{"compound": "ε-TiH2", "space_group": "I4/mmm", "system": "(101) surface, 10.1 Å film", "method": "DFT-PBEsol", "geometric slab thickness excluding atomic radii [Å]": 9.194, "separation of the closest pair of atoms [Å]": 1.860}
{"compound": "willemite-II N4Si3", "space_group": "No. 220", "method": "PBE+D3(BJ)", "calculated largest gap near E_F [eV]": 4.025, "calculated occupied-unoccupied gap [eV]": 4.025, "measured": "N4Si3 (amorphous): band gap = 5.0 eV (stoichiometric)"}
{"compound": "HfVSe4 (hafnium vanadium selenide)", "space_group": "No. 12", "method": "rev-vdW-DF2", "atomic volume [Å³ per atom]": 22.4}
{"compound": "ordered Mg0.75Zn0.25O(11-20) slab", "space_group": "No. 166", "system": "7.5 Å thick film", "method": "DFT (LDA)", "valence band maximum below the vacuum level [eV]": 4.91}